DFT results

Within GGA-PBE, BaSnCO (space group P3m1) (at 3 GPa) is found to have a mean atomic volume of 21.0 Å^3/atom.
Within GGA-PBE, SnSi4 (space group R-3m) is found to have a mean atomic volume of 23.2 Å^3/atom.